r2SCAN+rVV10 predicts that Cs1 Hf1 Rb1 Te3 (C2/c) has a mean atoms-in-molecules (AIM) basin volume for Cs of 43.1 Å^3, a mean atoms-in-molecules (AIM) basin volume for Rb of 30.5 Å^3, a mean atoms-in-molecules (AIM) basin volume for Hf of 16.8 Å^3 and a mean atoms-in-molecules (AIM) basin volume for Te of 53.5 Å^3.
r2SCAN+rVV10 gives Tl₃AsS₄ fangite a mean atoms-in-molecules (AIM) basin volume for Tl of 30.0 Å^3, a mean atoms-in-molecules (AIM) basin volume for As of 13.7 Å^3 and a mean atoms-in-molecules (AIM) basin volume for S of 28.5 Å^3.
r2SCAN meta-GGA gives Ag1 La3 Mg2 (P4/mmm) a mean atoms-in-molecules (AIM) basin volume for La of 30.2 Å^3, a mean atoms-in-molecules (AIM) basin volume for Mg of 28.8 Å^3 and a mean atoms-in-molecules (AIM) basin volume for Ag of 32.9 Å^3.
r2SCAN meta-GGA predicts that Cs1 Ga1 O2 (Pbca) has a mean atoms-in-molecules (AIM) basin volume for Cs of 30.2 Å^3, a mean atoms-in-molecules (AIM) basin volume for Ga of 8.6 Å^3 and a mean atoms-in-molecules (AIM) basin volume for O of 16.1 Å^3.
r2SCAN meta-GGA gives Au4 Pd4 Ta1 (I4/mmm) a mean atoms-in-molecules (AIM) basin volume for Ta of 12.5 Å^3, a mean atoms-in-molecules (AIM) basin volume for Pd of 15.5 Å^3 and a mean atoms-in-molecules (AIM) basin volume for Au of 17.9 Å^3.
r2SCAN meta-GGA gives AuZn3 (Pm-3n) a mean atoms-in-molecules (AIM) basin volume for Au of 21.4 Å^3 and a mean atoms-in-molecules (AIM) basin volume for Zn of 13.0 Å^3.
r2SCAN meta-GGA predicts that Mg1 Ni1 Rh1 Ti1 (F4̄3m) has a mean atoms-in-molecules (AIM) basin volume for Mg of 5.0 Å^3, a mean atoms-in-molecules (AIM) basin volume for Ti of 9.9 Å^3, a mean atoms-in-molecules (AIM) basin volume for Ni of 17.5 Å^3 and a mean atoms-in-molecules (AIM) basin volume for Rh of 23.6 Å^3.
r2SCAN+rVV10 gives Er6 I10 Ni1 (P1̄) a mean atoms-in-molecules (AIM) basin volume for Er of 17.5 Å^3, a mean atoms-in-molecules (AIM) basin volume for Ni of 30.5 Å^3 and a mean atoms-in-molecules (AIM) basin volume for I of 46.0 Å^3.
r2SCAN meta-GGA predicts that Au1 Co1 Nb1 Zn1 (P4mm) has a mean atoms-in-molecules (AIM) basin volume for Nb of 14.4 Å^3, a mean atoms-in-molecules (AIM) basin volume for Co of 13.3 Å^3, a mean atoms-in-molecules (AIM) basin volume for Au of 19.8 Å^3 and a mean atoms-in-molecules (AIM) basin volume for Zn of 11.9 Å^3.
r2SCAN meta-GGA gives Ag2 Si2 Sm1 (I4/mmm) a mean atoms-in-molecules (AIM) basin volume for Sm of 18.9 Å^3, a mean atoms-in-molecules (AIM) basin volume for Ag of 18.9 Å^3 and a mean atoms-in-molecules (AIM) basin volume for Si of 18.5 Å^3.
r2SCAN meta-GGA gives Y8AuSe4S3 (R-3m) a mean atoms-in-molecules (AIM) basin volume for Y of 15.8 Å^3, a mean atoms-in-molecules (AIM) basin volume for Au of 35.5 Å^3, a mean atoms-in-molecules (AIM) basin volume for Se of 31.8 Å^3 and a mean atoms-in-molecules (AIM) basin volume for S of 27.9 Å^3.
r2SCAN meta-GGA gives Co1 In2 La6 (C2/m) a mean atoms-in-molecules (AIM) basin volume for La of 28.8 Å^3, a mean atoms-in-molecules (AIM) basin volume for Co of 20.4 Å^3 and a mean atoms-in-molecules (AIM) basin volume for In of 46.6 Å^3.
r2SCAN meta-GGA predicts that In1 La2 (Pnma) has a mean atoms-in-molecules (AIM) basin volume for La of 29.1 Å^3 and a mean atoms-in-molecules (AIM) basin volume for In of 41.6 Å^3.
r2SCAN meta-GGA predicts that Ag4MnSb2S6 (P21/c) has a mean atoms-in-molecules (AIM) basin volume for Ag of 20.2 Å^3, a mean atoms-in-molecules (AIM) basin volume for Mn of 11.8 Å^3, a mean atoms-in-molecules (AIM) basin volume for Sb of 22.8 Å^3 and a mean atoms-in-molecules (AIM) basin volume for S of 24.0 Å^3.
r2SCAN meta-GGA predicts that B1 Bi1 Ca1 F10 (P2₁/c) has a mean atoms-in-molecules (AIM) basin volume for Ca of 11.5 Å^3, a mean atoms-in-molecules (AIM) basin volume for Bi of 11.6 Å^3, a mean atoms-in-molecules (AIM) basin volume for B of 1.0 Å^3 and a mean atoms-in-molecules (AIM) basin volume for F of 15.0 Å^3.
r2SCAN meta-GGA gives Nb2 Si4 Ti3 (P2₁/c) a mean atoms-in-molecules (AIM) basin volume for Ti of 10.1 Å^3, a mean atoms-in-molecules (AIM) basin volume for Nb of 15.6 Å^3 and a mean atoms-in-molecules (AIM) basin volume for Si of 18.6 Å^3.